DFT (r2SCAN) run on Na3LiB2F10 in C2/m finished: mean interatomic distance between sodium and its 6 nearest neighbouring atoms = 2.287 Å